Computed values

At the r2SCAN+rVV10 level, the reaction OctSH → C8H17S* + H* (by S-H scission; OctSH = 1-octanethiol) on W (110), bare (simulation cell cross-section 1.48 nm²) (remark: crowded by its periodic images) shows a QTAIM charge of the reacting W atom at the transition state of 0.12 e, a QTAIM charge of the reacting S atom at the transition state of -0.40 e and a QTAIM charge of the reacting H atom at the transition state of -0.05 e.